Simulation summary

crystal, case, theory, remark, lasting change in total energy on going from the undisturbed target and free incident particle to the relaxed target plus any departed particles at rest [eV]
a-SiO2 bearing 4.1 Si–CH3 groups per nm², "one impact of a neutral 25 eV Ar atom, normal incidence, aimed 0.1 Å from the highest Si atom, on a line passing 1.28 Å from H 1.7 Å above the top and 1.40 Å from C 0.8 Å above the top, slab at 0 K", r²SCAN+rVV10 on r²SCAN geometries, "not checked against measurements; one trajectory, not a mean; a learned potential made the glass; too near zero to tell its sign", 0.00